First-principles data

Calculations on γ-TeO₂(001) (P2₁2₁2₁, no. 19) (film thickness 13.2 Å) with HSE06@PBE yield an electron affinity (EA) of 3.60 eV.